First-principles data

* weberite-type Ag₂ZnAlF₇, substitutional Hg on the Ag site (Hg_Ag) (8-fold site), on 1 of 8 sublattice sites: MACE-MPA-0+D3(BJ) (machine-learned potential) ΔE_sub 0.41 eV
* Cd₄SSeTe₂ (Amm2), substitutional I on the Se site (I_Se), on 1 of 4 sublattice sites: r²SCAN+SOC (remark: doubtful: it includes the strain energy of another functional's geometry) ΔE_sub 0.99 eV
* TiRhP (P31m), substitutional As on the P site (As_P) (next to 6 Rh and 3 Ti), on 1 of 9 sublattice sites: HSE06 ΔE_sub 0.81 eV
* ZrSnS4 (P1), Ta substituting for Sn (site 1 of 2), 1 in 4: optB88-vdW (remark: doubtful: it includes the strain energy of another functional's geometry) ΔE_sub -3.00 eV
* Ta₈V (I4/mmm), substitutional Hf on the Ta site (Hf_Ta) (14-fold site), on 1 of 24 sublattice sites: r²SCAN+SOC (remark: doubtful: it includes the strain energy of another functional's geometry) ΔE_sub 0.33 eV
* CaLaPt₄Sn₂ (P6̄m2), substitutional In on the Sn site (In_Sn), on 1 of 8 sublattice sites: PBEsol ΔE_sub 0.22 eV
* Ir₅ZnAl₄ (P4/mmm), substitutional Ga on the Al site (Ga_Al) (8-fold site), on 1 of 16 sublattice sites: PBEsol ΔE_sub 1.09 eV
* cubic perovskite BaFeO₃, substitutional Sn on the Fe site (Sn_Fe), on 1 of 8 sublattice sites: HSE06 (remark: doubtful) ΔE_sub -1.16 eV
* CaIrAl₄Si₂ (P4/mmm), substitutional Ta on the Ca site (Ta_Ca), on 1 of 4 sublattice sites: r²SCAN+SOC ΔE_sub 4.46 eV
* CdSn₂Te₃ (I4/mmm), substitutional Bi on the Sn site (Bi_Sn), on 1 of 10 sublattice sites: HSE06 ΔE_sub 0.31 eV
* ordered ScAs₀.₂₅Sb₀.₇₅ (Cmmm), substitutional Se on the As site (Se_As), on 1 of 4 sublattice sites: r²SCAN ΔE_sub -0.81 eV
* In₅Te₂Se₂S (R3m), substitutional P on the S site (P_S), on 1 of 4 sublattice sites: HSE06 ΔE_sub 0.62 eV
* D019 Ti₃In, substitutional Sn on the Ti site (Sn_Ti), on 1 of 18 sublattice sites: HSE06 ΔE_sub 0.00 eV
* Ni2Au2In (C2/c), Hg substituting for Au (next to 2 Au, 2 In and 6 Ni), 1 in 12: r²SCAN ΔE_sub 0.31 eV
* YRh₂PtB (P2/m), substitutional Hf on the Y site (Hf_Y), on 1 of 6 sublattice sites: HSE06 ΔE_sub 0.87 eV
* cubic titanium trialuminide, substitutional Pb on the Al site (Pb_Al), on 1 of 24 sublattice sites: HSE06 (remark: doubtful) ΔE_sub 2.20 eV
* Ca₂ZnNAs (P4/mmm), substitutional Sb on the As site (Sb_As), on 1 of 6 sublattice sites: HSE06 ΔE_sub 0.38 eV
* Cu2ZnSnSe4 (I-42m), Re substituting for Sn, 1 in 5: r²SCAN ΔE_sub 2.29 eV
* La₆Sb₂AsTe₃ (P1̄), substitutional Ba on the La site (Ba_La) (next to 2 As, 1 Sb and 3 Te), on 1 of 18 sublattice sites: PBEsol ΔE_sub 0.24 eV
* SrPO3F (P21/c), H substituting for F, 1 in 4: PBEsol ΔE_sub 3.58 eV
* thortveitite-type Sc2Ge2O7 (C2/m), Be substituting for Ge, 1 in 6: HSE06 ΔE_sub 3.18 eV
* Cu₄Zn₄Al (I4/mmm), substitutional Au on the Zn site (Au_Zn), on 1 of 12 sublattice sites: SCAN+rVV10 (remark: doubtful: it includes the strain energy of another functional's geometry) ΔE_sub -0.51 eV
* Ba₂Cu₃VS₆ (C2/c), substitutional Sb on the S site (Sb_S) (4-fold site), on 1 of 12 sublattice sites: rSCAN (remark: doubtful: it includes the strain energy of another functional's geometry) ΔE_sub 2.42 eV
* Ti₂VMoC₄ (R3m), substitutional W on the vanadium site (W_V), on 1 of 4 sublattice sites: SevenNet-l3i5 (machine-learned potential) ΔE_sub 0.57 eV
* La₂CuSi₂ (C2/m), substitutional Sb on the Si site (Sb_Si) (3-fold site), on 1 of 12 sublattice sites: AM05 (remark: doubtful: it includes the strain energy of another functional's geometry) ΔE_sub 0.02 eV
* TiTa₂W₅ (I4/mmm), substitutional Sc on the Ti site (Sc_Ti), on 1 of 4 sublattice sites: MACE-MPA-0 (machine-learned potential) ΔE_sub 1.30 eV
* Nb₃Mo (Fm3̄m), substitutional Mn on the Mo site (Mn_Mo), on 1 of 8 sublattice sites: optB88-vdW (remark: doubtful: it includes the strain energy of another functional's geometry) ΔE_sub 0.27 eV
* TiWCoPt (Pmmm), Sc substituting for Ti, 1 in 8: r²SCAN ΔE_sub 0.70 eV
* MgZrNb₂O₈ (P2), substitutional Lu on the Zr site (Lu_Zr), on 1 of 4 sublattice sites: r²SCAN+rVV10 (remark: doubtful: it includes the strain energy of another functional's geometry) ΔE_sub 2.48 eV
* ordered Ga₀.₆₂₅Al₀.₃₇₅Sb (Cm), substitutional Si on the Al site (Si_Al) (site 2 of 3), on 1 of 6 sublattice sites: HSE06 (remark: doubtful: it includes the strain energy of another functional's geometry) ΔE_sub 1.79 eV
* benitoite-type BaSi₄O₉, substitutional B on the Si site (B_Si) (6-fold site), on 1 of 8 sublattice sites: GAM (remark: doubtful: it includes the strain energy of another functional's geometry) ΔE_sub 4.85 eV
* Y₄CuSeS₂ (P2/m), substitutional P on the Se site (P_Se), on 1 of 4 sublattice sites: PBEsol ΔE_sub 0.35 eV